DFT results

Formula	Case	Theory	Remark	Site-to-site spread (1σ) in formation energy next to voids for charge state 0 [eV]	Site-to-site spread (1σ) in formation energy next to voids for charge state -1 [eV]	Site-to-site spread (1σ) in formation energy next to voids for charge state -2 [eV]
interstitial O₂ in a-InGaZnO₄ (cooling rate 3 K/ps)	Fermi level at the CBM, referenced to gas-phase O₂	HSE06 (relaxed in HSE06)	a learned potential made the glass; not checked against measurements, and a related check on crystals missed; without dispersion	0.20	0.20	0.31